Computed values

r²SCAN+rVV10 predicts that a (110) slab of cubic Ra₂YMoO₆ (Fm3̄m) (film thickness 11.9 Å) (remark: doubtful: it includes the strain energy of another functional's geometry) has a surface energy σ of 1.51 J/m2.

GGA-PBEsol predicts that a (112̄0) slab of trigonal Ru₅Co₃ (P3m1) (film thickness 5.3 Å) has a surface energy σ of 3.40 J/m2.